* a free-standing (010) film of 6 cation layers cut from polar orthorhombic (Pca21) HfO2, polar axis c, with 2 HCl taken up on each face per 26 Å² cell: LDA on r2SCAN+rVV10 geometries (remark: not checked against measurements; the bare film is only metastable) ΔE per adsorbed HCl with respect to the clean film (negative when adsorption is favored) -2.198 eV
* unsupported 8-cation-layer (011) slab cleaved from ferroelectric o-ZrO2 (Pca21), P_s ∥ c, surface O²⁻ count +1 on the positive face and −1 on the negative face per 38 Å² cell: one-shot HSE06 on r2SCAN+rVV10 orbitals and geometries (remark: not checked against measurements; includes the effect of the field from its faces' net charge; the bare film is only metastable; it may have no barrier to the lower form; only metastable) formation energy per surface charge pair, referenced to the bare film (negative values are favorable) 0.212 eV
* free-standing Hf0.5Zr0.5O2 slab (parent phase: antipolar orthorhombic Pbca, orientation: (100), cation layers: 6), indices defined for lattice constants 10.0, 5.2, 5.1 Å, hafnium and zirconium occupying alternate planes, double-sided adsorption with 1 NH3 per side in a 27 Å² cell: LDA on r2SCAN+rVV10 geometries (remark: not checked against measurements; the bare film is only metastable) ΔE per adsorbed NH3 with respect to the clean film (negative when adsorption is favored) -1.867 eV